1. Hf2Nb4Pt (I4/mmm): DFT-r2SCAN heat of formation -0.35 eV atom⁻¹
2. K4Sr2Sb2O (I4/mmm): r2SCAN+rVV10 heat of formation -1.21 eV atom⁻¹
3. CsTiCuAs2 (I-4m2): DFT-PBE heat of formation -0.63 eV atom⁻¹
4. Li8Ca3ZnF16 (P4/nmm): DFT-r2SCAN heat of formation -3.42 eV atom⁻¹
5. NaPS2 (P2_1/m): HSE06+D3 heat of formation -0.71 eV atom⁻¹
6. CaLa3Zn4Te2 (R-3m): DFT-r2SCAN heat of formation -0.97 eV atom⁻¹
7. PbSrBrCl3 (Pmn2_1): r2SCAN+rVV10 heat of formation -2.07 eV atom⁻¹
8. Cu6TaVSe8 (P-4m2): DFT-r2SCAN heat of formation -0.59 eV atom⁻¹
9. Cu6P2S (I4/mmm): DFT-r2SCAN heat of formation -0.13 eV atom⁻¹
10. ZnAl3ZrN5 (R3m): r2SCAN+rVV10 heat of formation -1.45 eV atom⁻¹
11. Rh6USi4 (P-6m2): DFT-r2SCAN heat of formation -0.96 eV atom⁻¹
12. RbMgPS4 (I-4): r2SCAN+rVV10 heat of formation -1.00 eV atom⁻¹
13. HgAgTlI4 (I-4): DFT-HSE06 heat of formation -0.49 eV atom⁻¹
14. NbBO4 (I4_1/amd): DFT-r2SCAN heat of formation -2.80 eV atom⁻¹
15. PaTlO4 (P4/nbm): DFT-PBEsol heat of formation -2.38 eV atom⁻¹
16. IrTlCs2Cl6 (Fm-3m): DFT-PBEsol heat of formation -1.29 eV atom⁻¹